Computed values

## gas-phase electron-impact dissociative ionization e + GeCl(OH) → GeCl⁺ + OH + 2e
ωB97M-V//ωB97X-D3(BJ) results
remark: not checked against measurements
thermochemical threshold at 0 K: 11.75 eV

## the gas-phase dissociative ionization e⁻ + Cu(PMe3) → Cu⁺ + PMe3 + 2 e⁻
r2SCAN-D4//ωB97X-D3(BJ) results
remark: not checked against measurements
thermochemical threshold at 0 K: 9.45 eV

## gas-phase dissociative ionization e⁻ + RhCp(CO)(py) → RhCp(CO)⁺ + pyridine + 2 e⁻, py: pyridine
ωB97M-V//ωB97X-D3(BJ) results
remark: not checked against measurements
thermochemical threshold at 0 K: 8.18 eV

## the gas-phase dissociative ionization e⁻ + ZrCl(OH)2 → Zr(OH)2⁺ + Cl + 2 e⁻
PBE0-D3(BJ)//ωB97X-D3(BJ) results
remark: not checked against measurements
thermochemical threshold at 0 K: 11.52 eV

## gas-phase ion-pair formation e⁻ + nPr → C2H4⁺ + CH3⁻ + e⁻, parent molecule: propyl radical
CCSD(T)//ωB97X-D3(BJ) results
remark: not checked against measurements
thermochemical threshold at 0 K: 11.36 eV

## the gas-phase dissociative ionization e⁻ + MeCHO → CH3CO⁺ + H + 2 e⁻, parent molecule: acetaldehyde
PBE0-D3(BJ)//ωB97X-D3(BJ) results
thermochemical threshold at 0 K: 10.70 eV

## the gas-phase dissociative ionization e⁻ + CI3 → CI2⁺ + I + 2 e⁻
ωB97M-V//ωB97X-D3(BJ) results
remark: not checked against measurements
thermochemical threshold at 0 K: 10.06 eV

## gas-phase DEA channel InH3(PH3) + e⁻ → InH3⁻ + PH3
B2GP-PLYP-D3(BJ)//ωB97X-D3(BJ) results
remark: not checked against measurements
thermochemical threshold at 0 K: -0.03 eV

## gas-phase dissociative electron attachment e⁻ + NMe3 → NMe2 + CH3⁻, parent molecule: trimethylamine
CCSD(T)//ωB97X-D3(BJ) results
remark: not checked against measurements
thermochemical threshold at 0 K: 3.25 eV

## dissociative ionization of gaseous IrF2Cl2 into IrF2Cl + Cl⁺ + 2 e⁻ by electron impact
B2GP-PLYP-D3(BJ)//ωB97X-D3(BJ) results
remark: not checked against measurements
thermochemical threshold at 0 K: 15.42 eV

## gas-phase DEA reaction CFClI2 + e⁻ → CFClI⁻ + I
PBE0-D3(BJ)//ωB97X-D3(BJ) results
remark: not checked against measurements
thermochemical threshold at 0 K: -0.39 eV

## electron-induced heterolysis SeBr(NH2) → SeBr⁺ + NH2⁻ in the gas phase
B2GP-PLYP-D3(BJ)//ωB97X-D3(BJ) results
remark: not checked against measurements
thermochemical threshold at 0 K: 10.88 eV

## gas-phase dissociative ionization e⁻ + n-C4H10 → nPr + CH3⁺ + 2 e⁻, parent molecule: butane
PBE0-D3(BJ)//ωB97X-D3(BJ) results
thermochemical threshold at 0 K: 13.65 eV

## gas-phase DEA reaction IrO2 + e⁻ → IrO⁻ + O
PBE0-D3(BJ)//ωB97X-D3(BJ) results
remark: not checked against measurements
thermochemical threshold at 0 K: 3.31 eV

## gas-phase dissociative ionization e⁻ + WCl5(NHMe) → WCl4(NHMe) + Cl⁺ + 2 e⁻
r2SCAN-D4//ωB97X-D3(BJ) results
remark: not checked against measurements
thermochemical threshold at 0 K: 15.35 eV

## gas-phase dissociative electron attachment e⁻ + Ga(C5Me5)Me → Ga(C5Me5) + CH3⁻
ωB97M-V//ωB97X-D3(BJ) results
remark: not checked against measurements
thermochemical threshold at 0 K: 0.30 eV

## gas-phase DI channel e⁻ + PtOBr2 → 2e⁻ + PtBr2⁺ + O
B2GP-PLYP-D3(BJ)//ωB97X-D3(BJ) results
remark: not checked against measurements; a ground state's spin is unsure
thermochemical threshold at 0 K: 12.52 eV

## dipolar dissociation (DD) channel e⁻ + POCl → O⁻ + [PCl]⁺ + e⁻ (gas phase)
B2GP-PLYP-D3(BJ)//ωB97X-D3(BJ) results
remark: not checked against measurements
thermochemical threshold at 0 K: 14.21 eV

## dissociative electron attachment to gas-phase MoOFCl yielding F⁻ and MoOCl
ωB97M-V//ωB97X-D3(BJ) results
remark: not checked against measurements
thermochemical threshold at 0 K: 2.31 eV

## dissociative ionization of gaseous RuH(CO)3 into Ru(CO)3 + H⁺ + 2 e⁻ by electron impact
r2SCAN-D4//ωB97X-D3(BJ) results
remark: not checked against measurements
thermochemical threshold at 0 K: 16.18 eV

## gas-phase dissociative ionization e⁻ + Ru(CO)(CNMe) → Ru(CO)⁺ + CNMe + 2 e⁻, CNMe: methyl isocyanide
B2GP-PLYP-D3(BJ)//ωB97X-D3(BJ) results
remark: not checked against measurements; a ground state's spin is unsure
thermochemical threshold at 0 K: 9.85 eV

## gas-phase dissociative ionization e⁻ + TiF(NMe2) → TiF + NMe2⁺ + 2 e⁻
B2GP-PLYP-D3(BJ)//ωB97X-D3(BJ) results
remark: not checked against measurements; a ground state's spin is unsure; the ion is taken intact, though it has a lower isomer
thermochemical threshold at 0 K: 12.41 eV

## dissociative ionization of gaseous TiF2 into TiF + F⁺ + 2 e⁻ by electron impact
CCSD(T)//ωB97X-D3(BJ) results
remark: not checked against measurements
thermochemical threshold at 0 K: 23.91 eV

## gas-phase F⁺ formation via e⁻ + CF3CH=CHCF3 → F⁺ + CF3CHCHCF2 + 2e⁻, parent molecule: (E)-1,1,1,4,4,4-hexafluoro-2-butene
r2SCAN-D4//ωB97X-D3(BJ) results
thermochemical threshold at 0 K: 22.06 eV